Calculated properties

Al, Al-vacancy-assisted migration of Al-site Sn, path: the lowest for long-range travel by r²SCAN -> migration barrier E_m 0.89 eV
bare Pt(111), reaction EtOH → OEt* + H* (by O-H scission; EtOH = ethanol), 1.07 nm² cell, gas at 10 Pa by transition-state theory on rev-vdW-DF2//r²SCAN+rVV10 (remark: this method missed its lab check on sticking probabilities; its electronic state is in doubt; with estimated vibrations) -> lg(k/s⁻¹) for the reaction starting from the adsorbed state, 250 °C 5.9
amorphous Al2O3 with 7.2 OH per nm², N atom (in C6H19AlN3; bonded to 2 C and Al, and to Al of the surface) of reacted Al(NMe2)3 (turned into C6H19AlN3 (with H from the slab, on Al and O)), coverage 0.90 per nm² by r²SCAN ΔSCF on r²SCAN+rVV10 geometries (remark: not checked against measurements; one small patch, and a learned potential made the glass; the surface is metastable, as it has a lower form; other products may be lower) -> ΔE_B(N 1s) relative to N bonded to 2 C and Al in Al(NMe2)3(g) 0.71 eV, initial-state part of the N 1s shift (relative to N bonded to 2 C and Al in gaseous Al(NMe2)3) 1.50 eV, final-state (screening) part of the N 1s shift (relative to N bonded to 2 C and Al in gaseous Al(NMe2)3) -0.79 eV
pristine (100) surface of TiN, reaction Ru(tmm)(CO)3 → Ru(tmm)(CO)2* + CO* (Ru(tmm)(CO)3 = tricarbonyl(trimethylenemethane)ruthenium) at a full inhibitor layer of butylphosphonic acid (bound by BuPO3H2 → PC4H10O3* + ½ H2; 5.6 per nm²), less one molecule per cell,, surface cell area 1.78 nm², p = 10 Pa by transition-state theory on rev-vdW-DF2//r²SCAN+rVV10 (remark: not checked against measurements; from a constrained structure, not a true saddle; with estimated vibrations) -> Arrhenius activation energy referenced to the adsorbed state at 250 °C 4.13 eV, lg(k/s⁻¹) for the reaction starting from the adsorbed state, 250 °C -28.5, log10 of the probability of reaction per gas-surface collision at 250 °C -42.9